DFT results

cubic CdMg₃Te₄ (P4̄3m, cubic), Cd-site Zr, an ordered alloy, with the pure elements as reservoirs by r²SCAN+rVV10 with HSE06 band edges (remark: not checked against measurements) => formation energy with the Fermi level at midgap 0.51 eV, thermodynamically stable charge state at EF = E_VBM + Eg/2 1 e
SiH₃Cl* dissociation to SiH₂Cl* and H* on the Co/Si-terminated CoSi(100) surface at a preadsorbed Cl coverage of 8.5 nm⁻², 1.17 nm² cell by r²SCAN+rVV10//rev-vdW-DF2 (remark: the same calculation in rev-vdW-DF2 missed its lab check on clean surfaces' barriers; the surface itself rearranges; the slab's lower magnetic state isn't used; it binds differently on the clean surface) => TS energy shift, covered minus clean surface, gas-referenced 1.83 eV
a-InGaZnO (In:Ga:Zn = 3:2:1), O atom (bonded to 3 In and 1 Zn; to 2 In and 1 Zn without the defect; 2.62 Å from the defect) at an O vacancy with one H 2.9 Å away (charge -1; as H on metal; the missing O was bonded to 1 In, 1 Ga and 2 Zn; the metals nearest to the vacant site are Ga at 1.7 Å, In at 1.9 Å, Zn at 2.2 Å, Zn at 2.3 Å and In at 3.6 Å) by r²SCAN (remark: such values missed their lab check; a learned potential made the glass; it may ionize in a larger cell; metals trap two of the electrons, and in HSE06 such forms are almost never as stable as charge +1; the sign means little, as η is near 1) => ¹⁷O quadrupolar coupling constant C_Q -1.84 MHz, ηQ 0.93
amorphous Ga-Zn oxide (Ga:Zn = 1:1), Zn atom (bonded to 4 O; 2.37 Å from the defect) at interstitial H (charge +1; as a hydroxyl; nearest metals Zn at 2.3 Å, Ga at 2.3 Å, Zn at 2.4 Å, Ga at 2.6 Å and Ga at 2.6 Å) by HSE06 on r²SCAN geometries (remark: such values missed their lab check; a learned potential made the glass) => electric quadrupole interaction constant C_Q(⁶⁷Zn) 27.5 MHz